Simulation summary

[PBEsol on rescaled r2SCAN geometries] Al3Hf (I4/mmm), free-standing 1.41 nm thick (112) film, D022 structure, 6 atomic layers (remark: this method missed its lab check on elements' work functions): workfunction ϕ = 4.03 eV
[PBEsol on rescaled r2SCAN geometries] Ta2Si (I4/mcm, #140), freestanding (101) thin film (t = 0.39 nm), 6-atomic-layer slab, Ta-terminated on both sides, unrelaxed spacing of 0.34 Å to the subsurface Si layer (remark: this method missed its lab check on elements' work functions): workfunction ϕ = 4.23 eV